crystal	case	method	remark	quadrupole coupling C_Q of ⁷¹Ga [MHz]
a-InGaZnO$_4$ (cooling rate 3 K/ps)	Ga atom (bonded to 4 O; to 5 O without the defect; 3.67 Å from the defect) at interstitial H (charge -1; as a hydroxyl; nearest metals Ga at 2.4 Å, In at 2.5 Å, Zn at 2.6 Å, In at 2.6 Å and Ga at 3.5 Å)	HSE06 on r²SCAN geometries	such values missed their lab check; a learned potential made the glass; metals trap two of the electrons, and in HSE06 such forms are almost never as stable as charge +1; includes a lasting rearrangement of the glass	22.6